| Formula | Space group | Case | lab value | Method | Remark | Result |
|---|---|---|---|---|---|---|
| Ca$_2$Cu$_3$Si$_5$ | P$\bar{4}$m2 | - | - | r2SCAN | - | ΔE$_f$ -0.34 eV/atom |
| Sc$_6$CoSb$_2$ | P$\bar{6}$2m | - | - | r2SCAN+rVV10 | - | ΔE$_f$ -0.66 eV/atom |
| Sr$_4$Ta$_2$O$_9$ | P$\bar{3}$c1 | - | - | r2SCAN | - | optical dielectric constant calculated with r2SCAN 3.56 |
| Cd$_2$ZnS$_3$ | Imm2 | - | - | r2SCAN | - | volumetric mass density 4.59 g cm⁻³; energy relative to the most stable decomposition products 12 meV/atom; cohesive energy of the solid 2.93 eV/atom |
| ZnO | F-43m | - | ZnO (hexagonal, P63mc): shear modulus 45 GPa (293 K, polycrystal average from single-crystal data); ZnO (wurtzite, P63mc): Young's modulus 124 GPa (Voigt average from measured single-crystal stiffnesses) | r2SCAN+rVV10 | - | modulus of elasticity in shear 39 GPa; elastic modulus (E) 108 GPa |
| (110)-oriented Na$_2$Pt$_4$Sb$_3$ surface | Cmce | - | - | r2SCAN | - | work function 4.24 eV |
| 2H-TaS$_2$ | - | - | - | optB86b-vdW | - | net magnetic moment μ 0.00 μ_B/atom |
| rock salt YAs | - | - | - | r2SCAN | - | modulus of elasticity in shear 57 GPa; elastic modulus (E) 140 GPa |
| spinel ZnSc$_2$O$_4$ | - | - | - | r2SCAN | - | ε$_{inf}$ 4.15; frequency of the lowest Γ-point optical mode 117 1/cm; highest Γ-point phonon frequency including LO–TO splitting 674 1/cm; average polar-mode frequency ⟨ω⟩ 303 1/cm |
| InSiS3 | R-3 | temperature: 300 | - | Boltzmann equation in the hybrid HSE06+D3 | relaxed again to a c axis 7% shorter than its try's | Tr(κ$_{ph}$)/3 at 300 K at the HSE06 level 5.29 W/(m·K); lowest principal lattice thermal conductivity (LTC) at 300 K from an HSE06 phonon BTE calculation 2.74 W/(m·K); anisotropy factor κ$_{lat}$(max)/κ$_{lat}$(min) at T = 300 K from the BTE with the HSE06 hybrid functional 2.40; average phonon broadening relative to mode frequency at 300 K from the BTE with the HSE06 hybrid functional 1.83 %; ratio of coherences' conductivity κ$_C$ to total lattice thermal conductivity at 300 K (Boltzmann equation, HSE06) 3.18 % |
| (110)-oriented LaPt$_2$B$_2$C surface | I4/mmm | - | - | r2SCAN | - | E$_{surf}$ 1.39 J m⁻² |
| Y3NbO | Pm-3m | - | - | r2SCAN+rVV10 | - | maximum local magnetic moment 0.91 Bohr magnetons; volume magnetization μ$_{0M}$ 0.11 T; absolute value of the spin polarization at E$_F$ 44 %; lowest energy among non-FM spin configurations, referenced to FM 17 meV per magnetic atom |